Calculated properties

[SevenNet-l3i5 (machine-learned potential)] cubic B₄PN₃ (space group P4̄3m, No. 215): bulk modulus K = 370 GPa
[MACE-MPA-0 (machine-learned potential)] monoclinic Sn₃SiGe₂O₁₂ (space group P2, No. 3): bulk modulus K = 22 GPa
[PET-OMat-S (machine-learned potential)] hexagonal Ti₃Co₃GeSi₂ (space group P6̄2m, No. 189): bulk modulus K = 171 GPa
[rigid-ion Morse (force field)] SnGeSi6O16 (space group C2): bulk modulus K = 8 GPa
[Stillinger-Weber (force field)] Zn3CdTe3Se (space group R3m): bulk modulus K = 59 GPa
[PET-OMat-S+D3(BJ) (machine-learned potential)] monoclinic W₃MoSe₄Te₂S₂ (space group Pm, No. 6): bulk modulus K = 58 GPa
[SevenNet-l3i5 (machine-learned potential)] monoclinic In₃Ga₃Te₅Se (space group Pm, No. 6): bulk modulus K = 39 GPa
[DFT-PBE] cubic perovskite CsCdCl₃: bulk modulus K = 30 GPa
[r2SCAN+D3(BJ)] rhombohedral HgZnSeS (space group R3m, No. 160): bulk modulus K = 62 GPa
[DFT (LDA)] monoclinic SnPbGe₂Se₄ (space group Pm, No. 6): bulk modulus K = 41 GPa
[DFT-PBEsol] trigonal Na₃S₂O (space group P3, No. 143) (remark: doubtful: the cell is unstable against strain in DFT): bulk modulus K = 31 GPa
[PET-OMat-S (machine-learned potential)] orthorhombic Cu₇AgCd₄ (space group Amm2, No. 38): bulk modulus K = 92 GPa